First-principles data

crystal & symmetry & experimental value & method & result \\
\hline
VMo$_3$Ni$_2$B$_4$ & #25 & - & r²SCAN & formation enthalpy -0.56 eV atom⁻¹ \\
vacancy-ordered double perovskite Cs2TeCl6 & Fm-3m & - & the RPA on formation and cohesion (on PBEsol's orbitals) & RPA formation energy -1.47 eV atom⁻¹; cohesive energy in the random-phase approximation 2.55 eV atom⁻¹ \\
PrThSbS & P63mc & - & r²SCAN+rVV10 & K$_0$ 87 GPa \\
iron monoxide (FeO) & #119 & FeO (Fm-3m): formation enthalpy -272 kJ/mol & r²SCAN+U & formation enthalpy -1.37 eV atom⁻¹ \\
NaCrH$_4$ & #14 & - & r²SCAN & volume per atom 9.6 Å^3/atom \\
Ra3Tm4O9 & R-3 & - & r²SCAN & volume per atom 16.7 Å^3/atom \\
Li$_2$Zn$_2$W$_3$O$_{12}$ & #1 & - & HSE06 & calculated direct band gap 5.27 eV \\
Pr$_2$Tc$_3$O$_9$ & #165 & - & r²SCAN & crystal density 6.67 g/cm³ \\
CoNbTe2 & Pmna & - & r²SCAN+rVV10 & formation enthalpy -0.37 eV atom⁻¹ \\
ScPtAl & #187 & - & r²SCAN & volume per atom 17.7 Å^3/atom \\
Nb$_2$Mo$_2$O$_{11}$ & #166 & - & HSE06 & calculated E$_g$ 3.53 eV \\
Cu4NiSi2S7 & C2 & - & PBE & maximum on-site magnetic moment 0.90 μB; saturation magnetic polarisation J$_s$ 0.00 T; magnitude of the spin polarization at the Fermi level 0.0 %; energy by which FM order is favored over the best competing order -13 meV per magnetic atom \\